First-principles data

Formula & System & Method & Remark & Shift per unit pressure of the (+1/0) defect level measured from the valence band edge, E$_{T}$ − E$_{V}$ [meV/GPa] & Pressure coefficient of the (+1/0) transition level relative to the conduction band, as depth below the CBM [meV/GPa] \\
\hline
rhombohedral perovskite LAO & (N$_{O}$–Vac$_{O}$) defect complex, most stable geometry for each charge state & HSE & rough, as the host's stress is far from linear; its two charges lie on unlike sites or axes; not checked against measurements & -1 & -8 \\